At the r²SCAN level, MgRuIrO<sub>6</sub> in P-31c (600 K) (remark: metallic, and in good metals electrons carry most of the heat; the lattice part leaves out scattering by electrons, so may be too high) shows an a-axis lattice thermal conductivity of a single 100 nm grain of 5.3 W/(m·K), a lattice thermal conductivity κ<sub>L</sub> of an individual 100 nm crystallite along the b axis of 5.3 W/(m·K) and a grain-interior phonon thermal conductivity parallel to c at 100 nm grain size of 5.6 W/(m·K).
At the r2SCAN+rVV10 level, Au2SnF8 in P-1 (at 300 K) shows an a-axis lattice thermal conductivity of a single 100 nm grain of 1.7 W/(m·K), a lattice thermal conductivity κ<sub>L</sub> of an individual 100 nm crystallite along the b axis of 1.2 W/(m·K) and a grain-interior phonon thermal conductivity parallel to c at 100 nm grain size of 1.4 W/(m·K).
According to r²SCAN, ilmenite cadmium metastannate in R-3 (300 K) has an a-axis lattice thermal conductivity of a single 100 nm grain of 5.1 W/(m·K), a lattice thermal conductivity κ<sub>L</sub> of an individual 100 nm crystallite along the b axis of 5.1 W/(m·K) and a grain-interior phonon thermal conductivity parallel to c at 100 nm grain size of 3.6 W/(m·K).
According to r²SCAN, ScInO<sub>3</sub> in P6<sub>3</sub>/mmc (300 K) has an a-axis lattice thermal conductivity of a single 100 nm grain of 10 W/(m·K), a lattice thermal conductivity κ<sub>L</sub> of an individual 100 nm crystallite along the b axis of 10 W/(m·K) and a grain-interior phonon thermal conductivity parallel to c at 100 nm grain size of 5.8 W/(m·K).
At the r2SCAN+U level, NaHoNiWO<sub>6</sub> in P2<sub>1</sub> (300 K) shows an a-axis lattice thermal conductivity of a single 100 nm grain of 2.9 W/(m·K), a lattice thermal conductivity κ<sub>L</sub> of an individual 100 nm crystallite along the b axis of 3.1 W/(m·K) and a grain-interior phonon thermal conductivity parallel to c at 100 nm grain size of 2.2 W/(m·K).
At the r²SCAN level, InIrO4 in P21/c (at 600 K) shows an a-axis lattice thermal conductivity of a single 100 nm grain of 4.9 W/(m·K), a lattice thermal conductivity κ<sub>L</sub> of an individual 100 nm crystallite along the b axis of 5.0 W/(m·K) and a grain-interior phonon thermal conductivity parallel to c at 100 nm grain size of 5.8 W/(m·K).
According to r²SCAN, Hf(SeO3)2 in P21/c (at 300 K) has an a-axis lattice thermal conductivity of a single 100 nm grain of 1.4 W/(m·K), a lattice thermal conductivity κ<sub>L</sub> of an individual 100 nm crystallite along the b axis of 1.1 W/(m·K) and a grain-interior phonon thermal conductivity parallel to c at 100 nm grain size of 0.79 W/(m·K).
At the r2SCAN+rVV10 level, CdAlSbTe in R3m (600 K) shows an a-axis lattice thermal conductivity of a single 100 nm grain of 2.6 W/(m·K), a lattice thermal conductivity κ<sub>L</sub> of an individual 100 nm crystallite along the b axis of 2.6 W/(m·K) and a grain-interior phonon thermal conductivity parallel to c at 100 nm grain size of 1.6 W/(m·K).
At the r²SCAN level, Bi<sub>2</sub>Mg<sub>4</sub>O<sub>9</sub> in P-3c1 (600 K) shows an a-axis lattice thermal conductivity of a single 100 nm grain of 2.7 W/(m·K), a lattice thermal conductivity κ<sub>L</sub> of an individual 100 nm crystallite along the b axis of 2.7 W/(m·K) and a grain-interior phonon thermal conductivity parallel to c at 100 nm grain size of 2.6 W/(m·K).
According to r2SCAN+rVV10, Gd2GeCl2 in P-3m1 (at 600 K) has an a-axis lattice thermal conductivity of a single 100 nm grain of 3.1 W/(m·K), a lattice thermal conductivity κ<sub>L</sub> of an individual 100 nm crystallite along the b axis of 3.1 W/(m·K) and a grain-interior phonon thermal conductivity parallel to c at 100 nm grain size of 0.36 W/(m·K).
At the r²SCAN level, CAS2 (CaAl<sub>2</sub>Si<sub>2</sub>O<sub>8</sub>) in P-3c1 (600 K) shows an a-axis lattice thermal conductivity of a single 100 nm grain of 4.7 W/(m·K), a lattice thermal conductivity κ<sub>L</sub> of an individual 100 nm crystallite along the b axis of 4.7 W/(m·K) and a grain-interior phonon thermal conductivity parallel to c at 100 nm grain size of 2.8 W/(m·K).
At the r²SCAN level, BaYF<sub>5</sub> in C2/c (300 K) shows an a-axis lattice thermal conductivity of a single 100 nm grain of 2.4 W/(m·K), a lattice thermal conductivity κ<sub>L</sub> of an individual 100 nm crystallite along the b axis of 1.3 W/(m·K) and a grain-interior phonon thermal conductivity parallel to c at 100 nm grain size of 2.2 W/(m·K).
According to r2SCAN+U, nickel metavanadate (NiV<sub>2</sub>O<sub>6</sub>) in C2/m (600 K) has an a-axis lattice thermal conductivity of a single 100 nm grain of 2.6 W/(m·K), a lattice thermal conductivity κ<sub>L</sub> of an individual 100 nm crystallite along the b axis of 3.8 W/(m·K) and a grain-interior phonon thermal conductivity parallel to c at 100 nm grain size of 2.4 W/(m·K).
At the r²SCAN level, HfSnO<sub>4</sub> in I4<sub>1</sub>md (600 K) shows an a-axis lattice thermal conductivity of a single 100 nm grain of 5.8 W/(m·K), a lattice thermal conductivity κ<sub>L</sub> of an individual 100 nm crystallite along the b axis of 5.8 W/(m·K) and a grain-interior phonon thermal conductivity parallel to c at 100 nm grain size of 7.7 W/(m·K).
According to r2SCAN+U, Sr<sub>2</sub>Mn<sub>3</sub>(HPO<sub>4</sub>)<sub>2</sub>(PO<sub>4</sub>)<sub>2</sub> in P2<sub>1</sub>/c (300 K) has an a-axis lattice thermal conductivity of a single 100 nm grain of 1.0 W/(m·K), a lattice thermal conductivity κ<sub>L</sub> of an individual 100 nm crystallite along the b axis of 0.87 W/(m·K) and a grain-interior phonon thermal conductivity parallel to c at 100 nm grain size of 1.3 W/(m·K).
At the r²SCAN level, chromium nitride (CrN) in P6<sub>3</sub>/mmc (600 K) shows an a-axis lattice thermal conductivity of a single 100 nm grain of 17 W/(m·K), a lattice thermal conductivity κ<sub>L</sub> of an individual 100 nm crystallite along the b axis of 17 W/(m·K) and a grain-interior phonon thermal conductivity parallel to c at 100 nm grain size of 22 W/(m·K).